formula, symmetry, functional, result
K2CeScS4, P2/m, r2SCAN+rVV10, hole eff. mass (b direction) 11 m_0
K7SrGd2B15O30, R32, DFT-r2SCAN, basal-plane hole effective mass 3.5 m_0; effective hole mass along the crystallographic c axis 3.7 m_0
ZnHfO3, R-3c, DFT-r2SCAN, basal-plane hole effective mass 1.0 m_0; effective hole mass along the crystallographic c axis 4.3 m_0
CdCrF5, C2/c, r2SCAN+U, hole effective mass along a 32 m_0; hole eff. mass (b direction) 43 m_0
AgFe2I2Br6, P-1, r2SCAN+U+rVV10, hole effective mass along [10−1] 0.14 m_0; hole effective mass at 8° from [1−10] 20 m_0; hole effective mass at 11° from [111] 25 m_0
CaB2O4, P63, DFT-r2SCAN, basal-plane hole effective mass 7.8 m_0; effective hole mass along the crystallographic c axis 6.8 m_0
ordered MgSe0.75S0.25, Pmn21, r2SCAN+rVV10, effective hole mass along the crystallographic c axis 0.76 m_0; hole effective mass along a 2.7 m_0; hole eff. mass (b direction) 3.3 m_0
ScVRh2Sb2, Pmn21, DFT-r2SCAN, hole effective mass along a 0.52 m_0; effective hole mass along the crystallographic c axis 0.92 m_0
TlBr2Cl, Pnna, r2SCAN+rVV10, hole eff. mass (b direction) 2.8 m_0; hole effective mass along a 4.5 m_0; effective hole mass along the crystallographic c axis 5.2 m_0
NaNdP4O12, P21/c, DFT-r2SCAN, effective hole mass along a direction tilted 2° from the normal to the a–b plane 4.6 m_0; hole eff. mass (b direction) 11 m_0
YMgScSe4, Imma, r2SCAN+rVV10, hole effective mass along a 0.73 m_0; effective hole mass along the crystallographic c axis 0.93 m_0; hole eff. mass (b direction) 1.2 m_0
K2Ti2Se5, C2/c, r2SCAN+rVV10, hole effective mass at 17° from [10−1] 1.6 m_0; hole eff. mass (b direction) 1.6 m_0; hole effective mass at 9° from [101] 4.8 m_0
SrPtPoO6, P312, DFT-r2SCAN, basal-plane hole effective mass 2.6 m_0; effective hole mass along the crystallographic c axis 3.5 m_0
Rb2AgCdBr5, Cmc21, r2SCAN+rVV10, hole effective mass along a 1.4 m_0; effective hole mass along the crystallographic c axis 1.8 m_0
RbAsIF3, P-1, DFT-r2SCAN, hole effective mass at 19° from [1−10] 2.3 m_0; hole effective mass at 12° from [110] 11 m_0; effective hole mass along a direction tilted 10° from the normal to the a–b plane 40 m_0
Cu2Te2O5Cl2, P-4, DFT-r2SCAN, basal-plane hole effective mass 23 m_0; effective hole mass along the crystallographic c axis 8.9 m_0